DFT results

crystal & space group & system & method & result \\
\hline
PdAuCuSn$_{2}$ & P3m1 & - & DFT-PBEsol & density of states within about 0.2 eV of the Fermi level 0.284 states/eV per atom; shear modulus (Hill average) 20.91 GPa; Young's modulus (Hill average) 59.01 GPa; elastic constant C11 135.9 GPa; elastic constant C12 112.5 GPa; elastic constant C13 71.18 GPa \\
Mg$_{3}$NiO$_{4}$ & Pm$\bar{3}$m & uniaxial strain ε = -3% along [110] & DFT-PBEsol & highest zone-centre vibration of the computed cell 569.5 cm⁻¹; largest spin moment on one atom 1.268 μB; energy relative to the unstrained cell 8.028 meV/atom; uniaxial stress, positive in tension -9.549 GPa \\
Sc$_{3}$Zr & Pm$\bar{3}$m & - & WC & density of states within about 0.2 eV of the Fermi level 1.618 states/eV per atom \\
SnSb$_{2}$Te$_{4}$ & R$\bar{3}$m & under biaxial strain of +1.2% in the (0001) plane & BEEF-vdW & energy relative to the unstrained cell 1.862 meV/atom; mean in-plane stress, positive in tension 0.704 GPa \\
BeAuVO4 & I-4 & on the lattice of BeAgVO4 & hybrid DFT (HSE06) & calculated smallest direct gap 2.370 eV \\
Zr$_{5}$Ta & P$\bar{6}$2m & lattice parameters set to Ti$_{5}$Ta values & hybrid DFT (HSE06) & lowest optical phonon at the zone centre (negative if imaginary) -62.36 cm⁻¹ \\
TaRhPt & P6$_{3}$/mmc & - & HSE12s & lowest optical phonon at the zone centre (negative if imaginary) 76.91 cm⁻¹ \\
Ba$_{3}$CaS$_{4}$ & P4/mmm & lattice parameters set to Ba$_{3}$CaSe$_{4}$ values & DD-RSH-CAM & calculated smallest direct gap 4.035 eV \\